{"formula": "fragmentation of gaseous P(SH)3 into P(SH)2 and SH⁻ upon electron capture", "xc": "r2SCAN-D4//ωB97X-D3(BJ)", "remark": "not checked against measurements", "thermochemical threshold energy at 0 K [eV]": 0.26}
{"formula": "gas-phase dissociative electron attachment e⁻ + AgCp → Ag⁻ + Cp", "xc": "B2GP-PLYP-D3(BJ)//ωB97X-D3(BJ)", "remark": "not checked against measurements", "thermochemical threshold energy at 0 K [eV]": 0.47}
{"formula": "amorphous mixed oxide of indium, gallium and zinc in the atomic proportions 1:2:1", "case": "Ga atom (bonded to 4 O; 3.43 Å from the defect) at interstitial H (charge -1; as H on metal; nearest metals In at 1.8 Å, In at 2.6 Å, In at 3.2 Å, In at 3.4 Å and Ga at 3.4 Å)", "xc": "LAK on r2SCAN geometries", "remark": "such values missed their lab check; a learned potential made the glass; usually not the lowest form at this charge", "quadrupole coupling C_Q of ⁷¹Ga [MHz]": -13.9}
{"formula": "H_i near the SiO2/4H-SiC interface on the polar c-plane faces", "case": "4.1 Å into the amorphous SiO2 from interface 2, the C face, (000-1), of 4H-SiC against SiO2, bonded to 1 O at charge +1, bonded to 1 Si at charge -1", "xc": "TASK", "remark": "one site in one model; the same calculation in HSE06 missed its lab check", "transition level above valence band of 4H-SiC (+1/-1) [eV]": 2.21}
{"formula": "bare RuAl(110)", "case": "C atom (bonded to H, C and N, and to Ru of the surface; one of 2 alike) of intact adsorbed pyrrole, coverage 1.00 per nm²", "xc": "PBEsol ΔSCF on r2SCAN+rVV10 geometries", "remark": "its lab check passed, but had no case like this", "core-level C 1s binding energy (from the Fermi level, calibrated to one measured line) [eV]": 285.04}
{"formula": "the gas-phase dissociative ionization e⁻ + InO(OH) → InO⁺ (as loosely held pieces) + OH + 2 e⁻", "xc": "CCSD(T)//ωB97X-D3(BJ)", "remark": "not checked against measurements; a large triples correction", "thermochemical threshold energy at 0 K [eV]": 11.99}
{"formula": "Al3Nb", "sg": "I4/mmm, No. 139", "case": "substitutional Cl (Cl_Nb) in the off-centre configuration, TiAl3 prototype, Pearson symbol tI8", "xc": "LAK + defect scattering theory", "remark": "not checked against measurements; only the initial slope, as a whole at.% may add far less", "residual resistivity in the dilute limit (averaged over directions) [μΩ cm per at.%]": 137}
{"formula": "bare (110) face of molybdenum", "case": "benzenethiol adsorbed, supercell area of 1.12 nm²", "xc": "transition-state theory on r2SCAN+rVV10", "Arrhenius activation energy of molecular desorption (250 °C) [eV]": 3.84, "log10 of the prefactor of molecular desorption in s⁻¹ (250 °C)": 19.8, "log10 of the rate constant of molecular desorption in s⁻¹ (150 °C)": -26.0, "log10 of the rate constant of molecular desorption in s⁻¹ (250 °C)": -17.2, "log10 of the rate constant of molecular desorption in s⁻¹ (350 °C)": -11.3, "log10 of the rate constant of molecular desorption in s⁻¹ (450 °C)": -7.0}
{"formula": "CNb", "sg": "Fm-3m, No. 225", "case": "vacancy-mediated ruthenium diffusion, Nb-site substitutional–vacancy pair, vacancy also on the Nb site", "xc": "optB86b-vdW on r2SCAN geometries", "remark": "not checked against measurements", "solute-vacancy binding energy (positive if they attract) [eV]": 0.19}
{"formula": "bare (0001) face of ruthenium", "case": "dicarbonyl(cyclopentadienyl)(ethyl)ruthenium adsorbed on a full inhibitor layer of (dimethylamino)trimethylsilane (bound by SiMe3(NMe2) → SiC5H14N* + ½ H2; 1.9 per nm²), supercell area of 1.57 nm²", "xc": "rev-vdW-DF2//r2SCAN+rVV10", "remark": "not checked against measurements", "molecular adsorption energy (negative if bound) [eV]": -0.46}
{"formula": "RhAl", "sg": "Pm-3m", "case": "free-standing 0.63 nm thick (110) film, 3 atomic layers, with 8 N atoms/nm² adsorbed in an ordered layer on the top face", "xc": "r²SCAN", "remark": "magnetic here, unlike the bulk, perhaps spuriously; the adsorbed layer is unstable against desorbing as molecules", "relaxed interlayer spacing (layers 1 and 2 from the top) [Å]": 2.196, "relaxed interlayer spacing (layers 2 and 3 from the top) [Å]": 2.057}
{"formula": "unsupported (101) nanosheet comprising 5 cationic layers of t-ZrO2 (P42/nmc)", "case": "Miller indices referred to a 3.6 × 3.6 × 5.2 Å cell, under +3% biaxial strain, clean surfaces", "xc": "r2SCAN+rVV10", "remark": "not checked against measurements", "energy of the equally strained crystal that it was cut from relative to the bulk monoclinic (P21/c) phase without strain [meV per cation]": 101.0}
{"formula": "Cu2O", "sg": "Pn-3m", "case": "interstitial Co", "xc": "r²SCAN", "remark": "a lower state may be missing", "unpaired electrons (charge +1)": 2, "local moment on the Co atom (charge +1, in its PAW sphere) [μB]": 1.72}
{"formula": "[Zn(C4H5NO4)(H2O)3] species in an aqueous medium", "case": "octahedral, singlet, ligand bound by 1 amine N and 2 carboxyl O; ligand, in any protonation state: iminodiacetate", "xc": "B3LYP-D4/C-PCM with no outer waters", "shortest bond length from Zn to the ligand's carboxyl O [Å]": 2.074, "longest bond length from Zn to the ligand's carboxyl O [Å]": 2.079, "bond length from Zn to the ligand's amine N [Å]": 2.158, "shortest bond length from Zn to water [Å]": 2.142, "longest bond length from Zn to water [Å]": 2.188}
{"formula": "transition state of the gas-phase reaction Al(CH3CH(CH3)O)(CH3)2 + SiCl(OSiH3)3 → Al(CH3)2Cl + Si(OSiH3)3(OCH(CH3)2)", "case": "singlet path; second reactant: a molecular model of a chloride; surface modeled: silica", "xc": "ωB97X-D3(BJ)", "Si-O distance (forming bond) [Å]": 2.40, "Si-O Mayer bond order (forming bond)": 0.20}
{"formula": "Ta in place of one Ni atom 4.4 Å below the Ni-terminated δ-Ni2Si(100) surface", "case": "axes b < a < c", "xc": "RPBE on rescaled rev-vdW-DF2 geometries", "remark": "the same calculation in rev-vdW-DF2 missed its lab check on pure metals; the clean slab may be magnetic; run without spin, though it may be magnetic", "substitution energy (Ta taken from solid Ta, Ni returned to ferromagnetic solid Ni) [eV]": 0.91}
{"formula": "alpha-quartz SiO2", "sg": "P3221", "case": "Sn on Si's site next to a vacancy of O, net spin 0 μB at charge +2 and 1 μB at charge +1", "xc": "DD-r2SCAN", "remark": "it has rearranged away from the named sites; one charge is never the lowest (negative U); an unsure charge correction", "mass-weighted displacement ΔQ between the charge states (+2/+1) [amu^½ Å]": 16.37, "largest displacement of an atom between the charge states (+2/+1) [Å]": 1.44}
{"formula": "Si27C18O45H54 model of organosilicate glass (SiCOH) with a methyl-to-silicon ratio of 2:3", "case": "reaction Si-O + CH3OH → Si-OCH3 + H-O of one molecule with one Si-O bond, scission of a representative 1.62 Å bond, with 4 O around the attacked silicon and 2 Si subtending 139° at the leaving oxygen", "xc": "r2SCAN+rVV10", "remark": "the glass is a bond-switching model", "calculated gap of the cell at Γ (before the molecule comes) [eV]": 6.23, "calculated gap of the cell at Γ (with the molecule beside it, before it reacts) [eV]": 5.23, "calculated gap of the cell at Γ (at the transition state) [eV]": 5.89, "calculated gap of the cell at Γ (in the product) [eV]": 6.10}
{"formula": "gaseous SnBr2", "xc": "PBE0-D3(BJ)", "Sn-Br distance (centre to ligand) [Å]": 2.515, "intrinsic atomic orbital charge on the central Sn [e]": 0.65, "Bader charge on the central Sn [e]": 1.09}
{"formula": "(010)-oriented monoclinic ZrO2 between two (001)-oriented TiN electrodes with O added at an areal density of 5.5 nm⁻²", "case": "N atom (bonded to 5 Ti at 2.01 to 2.40 Å and 1 La at 3.01 Å; bonded to the added La; in the electrode's outer plane) at La on Zr's site (2.8 Å into the monoclinic ZrO2(010) from the electrode's outer plane) in a stack", "xc": "LAK ΔSCF on r2SCAN geometries", "remark": "atoms' shifts narrowly missed their lab check; one small model of the interface; includes a wider rearrangement of the stack", "core-level N 1s binding energy (from the Fermi level, calibrated to one measured line) [eV]": 396.20, "core-level N 1s binding-energy shift (relative to the mean line inside the electrode without the defect) [eV]": -0.91}
{"formula": "wurtzite AlN co-doped with Ca (8.33% of cation sites) and Ti (8.33% of cation sites)", "case": "film orientation (0001), +2% biaxial strain, Al40Ca4Ti4N48 simulation cell, one quasi-random structure", "xc": "r2SCAN+rVV10", "remark": "the same calculation in HSE06 missed its lab check", "calculated band gap (counting any defect levels) [eV]": 2.0}
{"formula": "cubic Laves phase Ir2Sc", "case": "r2SCAN-relaxed structure", "xc": "LAK", "remark": "the lattice has imaginary phonons at 295 K in one or more functionals", "product ρλ of resistivity and mean free path (constant mean free path) [×10⁻¹⁶ Ω m²]": 20.0}
{"formula": "peroxide defect formed by hole self-trapping (charge state +2) in amorphous In-Ga-Zn-O (In:Ga:Zn = 3:2:1)", "case": "located within a few Å of an O atom contributing to the VBM, whose bonds to In were originally 2.01, 2.04 and 2.11 Å long", "xc": "HSE06 (relaxed in HSE06)", "remark": "a learned potential made the glass; not checked against measurements, and a related check on crystals missed; one site in one model", "effective correlation energy U [eV]": -0.51}
{"formula": "bare (110) face of tungsten", "case": "tricarbonyl(trimethylenemethane)ruthenium adsorbed on a full inhibitor layer of pyridine (bound by pyridine → C5H4N* + ½ H2; 4.7 per nm²), supercell area of 1.48 nm²", "xc": "optB88-vdW//r2SCAN+rVV10", "remark": "not checked against measurements", "molecular adsorption energy (negative if bound) [eV]": -0.59}
{"formula": "β-Si3N4(0001) covered with NH2 (6.0 nm⁻²) and NH (6.0 nm⁻²)", "case": "band of the antisymmetric Si-C stretch of CH3 bonded to Si (mixed with the rock of CH3 bonded to Si; one mode per cell) at the reacting site after the step N-H* + SiMe3Cl → N-SiMe3* + HCl, simulation cell of 1.5 nm²", "xc": "r2SCAN+rVV10", "remark": "not checked against measurements; the product may have lower forms", "infrared intensity (per cell, field normal to the surface) [km/mol]": 0.6}
{"formula": "splitting of surface-bound BN into adsorbed boron and nitrogen atoms on Al/Sc-terminated Al3Sc(111)", "xc": "optB88-vdW//rev-vdW-DF2", "remark": "not checked against measurements; the surface itself rearranges; an adsorbed atom has sunk below the surface", "reaction energy (each species adsorbed separately) [eV]": 0.43}
{"formula": "amorphous mixed oxide of indium, gallium and zinc in the atomic proportions 1:3:2", "case": "Zn atom (bonded to 5 O; to 4 O without the defect; 2.67 Å from the defect) at interstitial H (charge -1; as a hydroxyl; nearest metals Ga at 2.4 Å, Zn at 2.7 Å, Ga at 2.9 Å, In at 3.1 Å and In at 3.2 Å)", "xc": "r²SCAN", "remark": "not checked against measurements; a learned potential made the glass; metals trap two of the electrons, and in HSE06 such forms are almost never as stable as charge +1; includes a lasting rearrangement of the glass; without the cell's charged background, about 0.2 eV higher per unit of positive charge; with the core hole its sign may differ", "initial-state Zn 1s binding-energy shift (relative to its element's mean in the defect-free film) [eV]": -0.52, "initial-state Zn 1s binding-energy shift (relative to the same atom without the defect) [eV]": -0.46}
{"formula": "cubic perovskite O3SrTi", "case": "strontium-site copper (Cu_Sr)", "xc": "DD-RSH-CAM", "remark": "less sure for a partly filled d or f shell; this method missed its lab check", "transition level above valence band (+1/0) [eV]": 0.62, "transition level below conduction band (+1/0) [eV]": 3.64, "transition level above valence band (0/-1) [eV]": 3.70, "transition level below conduction band (0/-1) [eV]": 0.57}
{"formula": "HfN", "sg": "Fm-3m", "case": "Co migration by the vacancy mechanism, on Hf's site, paired with a vacancy of Hf", "xc": "HSE06 on r2SCAN geometries", "remark": "not checked against measurements; a hybrid on so coarse a k-mesh is unreliable in a metal; activation energies built on it missed their lab check", "migration barrier (in all three dimensions) [eV]": 3.61, "top of the highest hop in which the guest moves (above the lowest guest-vacancy pair) [eV]": 3.61}
{"formula": "isolated neutral Co–Pt atom pair", "case": "lowest-energy state found, with respect to the isolated atoms", "xc": "scalar-relativistic CCSD(T)", "remark": "not checked against measurements; lacks spin-orbit coupling, which matters here; less sure, as one determinant describes the pair poorly", "interaction energy (1.5 Å apart) [eV]": 11.78, "interaction energy (1.6 Å apart) [eV]": 6.028, "interaction energy (1.8 Å apart) [eV]": 0.303, "interaction energy (2 Å apart) [eV]": -1.953}
{"formula": "SiC", "sg": "F-43m", "case": "Pb on Si's site at the coherent twin boundary on (111), a rotation twin, charge 0", "xc": "r²SCAN", "Bader charge of Pb (on the site nearest the fault plane) [e]": 1.16, "distance from Pb to its nearest atom (on the site nearest the fault plane) [Å]": 2.152, "Bader charge of Pb (far from the fault) [e]": 1.16, "distance from Pb to its nearest atom (far from the fault) [Å]": 2.15, "relaxation volume (far from the fault) [Å³]": 12.4}
{"formula": "isolated neutral Ge–Pb atom pair", "case": "lowest-energy state found, with respect to the isolated atoms", "xc": "scalar-relativistic ωB97M-V", "remark": "not checked against measurements; lacks spin-orbit coupling, which matters here", "interaction energy (1.1 Å apart) [eV]": 136.6, "interaction energy (1.2 Å apart) [eV]": 86.11, "interaction energy (1.3 Å apart) [eV]": 54.76, "interaction energy (1.4 Å apart) [eV]": 34.89, "interaction energy (1.5 Å apart) [eV]": 22.08, "interaction energy (1.6 Å apart) [eV]": 13.71}